First-principles data

Within LDA, pyrite-type magnesium ditelluride (-1.5% biaxial strain in the (111) plane) is found to have a softest optical mode frequency at q = 0 (negative if unstable) of 52.70 cm-1.
A two-dimensional (2D) nanosheet of PbZnTe$_2$ (+1% biaxial strain in its plane) was studied in AM05, where its softest optical mode frequency at q = 0 (negative if unstable) equals 18.82 cm-1.
tetragonal PbCaW$_2$S$_6$ (space group P4/mmm, #123) was studied in SevenNet-l3i5 (machine-learned potential), where its softest optical mode frequency at q = 0 (negative if unstable) equals -119.9 cm-1.
hexagonal HfZr (space group P$\bar{6}$m2, #187) (+1.5% biaxial strain in the (0001) plane) was studied in PBEsol, where its softest optical mode frequency at q = 0 (negative if unstable) equals 83.68 cm-1.
Within PBE+D3(BJ), Al2SeS (space group P-6m2) is found to have a softest optical mode frequency at q = 0 (negative if unstable) of 24.59 cm-1 and a mean electronic dielectric constant ε$_∞$ of 6.415.
trigonal GeSi$_5$ (space group P3m1, #156) was studied in PET-MAD-S 1.6 (machine-learned potential), where its softest optical mode frequency at q = 0 (negative if unstable) equals 58.06 cm-1.
Within PBEsol, calcite-type cadmium(II) carbonate is found to have a softest optical mode frequency at q = 0 (negative if unstable) of 89.07 cm-1, a mean electronic dielectric constant ε$_∞$ of 3.387, a direction-averaged n(0) of 1.840 and a n$_e$ − n$_o$ of -0.256. Experimentally, it has a refractive index of 1.607 (calcite type, at 589 nm, along c).
Within PET-OMat-S (machine-learned potential), orthorhombic RuAg$_3$ (space group Cmmm, #65) is found to have a softest optical mode frequency at q = 0 (negative if unstable) of -58.96 cm-1.
Within PBEsol, tetragonal InAlSb$_2$ (space group P$\bar{4}$m2, #115) (+1.6% uniaxial strain along [001]) is found to have a softest optical mode frequency at q = 0 (negative if unstable) of 47.88 cm-1.
Within PBE, monoclinic Na$_2$CrFeF$_6$ (space group C2/m, #12) is found to have a softest optical mode frequency at q = 0 (negative if unstable) of -262.1 cm-1.
rhombohedral Mg$_2$Cd$_4$BeSe$_7$ (space group R3m, #160) was studied in PET-MAD-S 1.6 (machine-learned potential), where its softest optical mode frequency at q = 0 (negative if unstable) equals 22.27 cm-1.
InBiFe2O6 (space group R3) was studied in CHGNet 0.3.0 (machine-learned potential), where its softest optical mode frequency at q = 0 (negative if unstable) equals 100.2 cm-1.